DFT results

LiAl(CO3)2·10H2O [#2] | r2SCAN+rVV10 | bulk elastic modulus 30 GPa
Sc2Co3Si5 [#15] | DFT (r2SCAN) | bulk elastic modulus 161 GPa
ZrFe3Si2 [P6/mmm] | DFT (r2SCAN) | bulk elastic modulus 157 GPa
Sr3Co2O6 [#68] | r2SCAN+U | bulk elastic modulus 110 GPa
Mn3Pd [#115] | DFT (r2SCAN) | bulk elastic modulus 106 GPa
TiV4As3 [Pnma] | DFT (PBEsol) | bulk elastic modulus 173 GPa
molybdenum pentoxide [#7] | r2SCAN+U | bulk elastic modulus 57 GPa
Re4OsC [#164] | DFT (r2SCAN) | bulk elastic modulus 411 GPa